Calculated properties

Crystal	Case	Theory	Remark	Result
gaseous GeMe3(iPr)	name: isopropyltrimethylgermane	CCSD(T)//ωB97X-D3(BJ)	not checked against measurements	ionisation energy (vertical) 9.37 eV; adiabatic ionization energy 8.36 eV
gaseous W(CO)5(SMe2)	name: pentacarbonyl(dimethyl sulfide)tungsten	PBE0-D3(BJ)//ωB97X-D3(BJ)	not checked against measurements	ionisation energy (vertical) 7.66 eV; adiabatic ionization energy 7.51 eV; vertical electron affinity EA_v 0.41 eV; adiabatic electron affinity (optimised anion fragmented but still loosely held together) 0.86 eV; vertical detachment energy of the anion (weakly bound fragments) 2.59 eV
gaseous Mo(CO)4(py)	name: tetracarbonyl(pyridine)molybdenum	ωB97M-V//ωB97X-D3(BJ)	not checked against measurements	ionisation energy (vertical) 7.08 eV; vertical electron affinity EA_v 0.81 eV; AEA 0.97 eV; vertical detachment energy (VDE) of the anion 1.19 eV
gaseous BMe2(OPh)	name: dimethyl(phenoxy)borane	PBE0-D3(BJ)//ωB97X-D3(BJ)	not checked against measurements	ionisation energy (vertical) 8.69 eV; adiabatic ionization energy 8.17 eV
gaseous Nb(tBu)F4	name: (tert-butyl)tetrafluoroniobium	B2GP-PLYP-D3(BJ)//ωB97X-D3(BJ)	not checked against measurements	ionisation energy (vertical) 9.98 eV; vertical electron affinity EA_v 0.99 eV; AEA 1.60 eV; vertical detachment energy (VDE) of the anion 2.05 eV
gaseous Hf(vinyl)(NMe2)3	name: tris(dimethylamido)(vinyl)hafnium	B2GP-PLYP-D3(BJ)//ωB97X-D3(BJ)	not checked against measurements	ionisation energy (vertical) 7.89 eV; adiabatic ionization energy 7.12 eV
gaseous LaCl3(NMe3)	name: trichloro(trimethylamine)lanthanum	B2GP-PLYP-D3(BJ)//ωB97X-D3(BJ)	not checked against measurements	ionisation energy (vertical) 10.62 eV; IP_ad (cation is a complex of weakly interacting fragments) 8.67 eV; AEA 0.50 eV; vertical detachment energy (VDE) of the anion 1.16 eV
gaseous Ti(OtBu)	name: (tert-butoxo)titanium	B2GP-PLYP-D3(BJ)//ωB97X-D3(BJ)	not checked against measurements; a ground state's spin is unsure; spin-contaminated; this method's vertical and adiabatic electronic energies are in an impossible order, so at least one is poor	ionisation energy (vertical) 5.85 eV; adiabatic ionisation energy to the rearranged cation 6.00 eV
gaseous MgPh2	name: diphenylmagnesium	B2GP-PLYP-D3(BJ)//ωB97X-D3(BJ)	not checked against measurements	ionisation energy (vertical) 8.48 eV; adiabatic ionization energy 7.85 eV; AEA 0.56 eV; vertical detachment energy (VDE) of the anion 1.15 eV
gaseous Ti(GeH3)(NMe2)3	name: tris(dimethylamido)(germyl)titanium	r2SCAN-D4//ωB97X-D3(BJ)	not checked against measurements	ionisation energy (vertical) 7.58 eV; adiabatic ionization energy 7.06 eV; vertical electron affinity EA_v -0.06 eV; AEA 0.64 eV; vertical detachment energy (VDE) of the anion 1.16 eV
gaseous Hf(CF3)(NMe2)3	name: tris(dimethylamido)(trifluoromethyl)hafnium	r2SCAN-D4//ωB97X-D3(BJ)	not checked against measurements	ionisation energy (vertical) 7.54 eV; adiabatic ionisation energy to the rearranged cation 5.76 eV
gaseous LaCl2(OEt)	name: dichloro(ethoxo)lanthanum	B2GP-PLYP-D3(BJ)//ωB97X-D3(BJ)	not checked against measurements	ionisation energy (vertical) 10.19 eV; adiabatic ionization energy 9.31 eV; vertical electron affinity EA_v 0.94 eV; AEA 1.03 eV; vertical detachment energy (VDE) of the anion 1.15 eV
gaseous GaMe3(thf)	name: trimethyl(tetrahydrofuran)gallium	B2GP-PLYP-D3(BJ)//ωB97X-D3(BJ)	not checked against measurements	ionisation energy (vertical) 8.69 eV; adiabatic ionization energy 7.51 eV
gaseous SeMe(tBu)	name: (tert-butyl)(methyl)selenium	CCSD(T)//ωB97X-D3(BJ)	-	ionisation energy (vertical) 8.11 eV
gaseous S(NEtMe)2	name: bis(ethylmethylamido)sulfur	ωB97M-V//ωB97X-D3(BJ)	not checked against measurements	ionisation energy (vertical) 8.12 eV; adiabatic ionization energy 7.10 eV
gaseous Mn(iPr-amd)2	name: bis(N,N'-diisopropylacetamidinato)manganese	r2SCAN-D4//ωB97X-D3(BJ)	not checked against measurements	ionisation energy (vertical) 6.26 eV; adiabatic ionization energy 5.63 eV
gaseous Te(tBu)Cl	name: (tert-butyl)chlorotellurium	ωB97M-V//ωB97X-D3(BJ)	not checked against measurements	ionisation energy (vertical) 8.07 eV; adiabatic ionization energy 7.99 eV; vertical electron affinity EA_v 0.30 eV; AEA 1.49 eV; vertical detachment energy (VDE) of the anion 2.57 eV
gaseous AsMe2(OiPr)	name: isopropoxydimethylarsine	B2GP-PLYP-D3(BJ)//ωB97X-D3(BJ)	not checked against measurements	ionisation energy (vertical) 8.67 eV; adiabatic ionization energy 7.93 eV
gaseous SiI(OMe)3	name: iodotrimethoxysilane	CCSD(T)//ωB97X-D3(BJ)	not checked against measurements	ionisation energy (vertical) 9.56 eV; adiabatic ionization energy 8.97 eV
gaseous TaCl4(hfac)	name: tetrachloro(hexafluoroacetylacetonato)tantalum	r2SCAN-D4//ωB97X-D3(BJ)	not checked against measurements	ionisation energy (vertical) 10.04 eV; adiabatic ionization energy 9.74 eV; vertical electron affinity EA_v 2.88 eV; AEA 3.46 eV; vertical detachment energy (VDE) of the anion 3.96 eV
gaseous Mo(vtms)(CO)4	name: tetracarbonyl(vinyltrimethylsilane)molybdenum	ωB97M-V//ωB97X-D3(BJ)	not checked against measurements; a structure keeps a stray imaginary mode	ionisation energy (vertical) 7.41 eV; vertical electron affinity EA_v 0.47 eV; AEA 1.41 eV
gaseous Pt(MeCp)Me	name: methyl(methylcyclopentadienyl)platinum	CCSD(T)//ωB97X-D3(BJ)	not checked against measurements; a ground state's spin is unsure	ionisation energy (vertical) 7.58 eV; adiabatic ionization energy 6.98 eV; vertical electron affinity EA_v 0.88 eV; adiabatic EA with rearrangement of the anion 1.45 eV
gaseous AsMe2(SiMe3)	name: dimethyl(trimethylsilyl)arsine	PBE0-D3(BJ)//ωB97X-D3(BJ)	not checked against measurements	ionisation energy (vertical) 7.90 eV; adiabatic ionization energy 7.20 eV
gaseous InCp3	name: tris(cyclopentadienyl)indium	B2GP-PLYP-D3(BJ)//ωB97X-D3(BJ)	not checked against measurements	ionisation energy (vertical) 7.93 eV; adiabatic ionization energy 7.44 eV; adiabatic EA with rearrangement of the anion 1.31 eV; vertical detachment energy of the rearranged negative ion 2.01 eV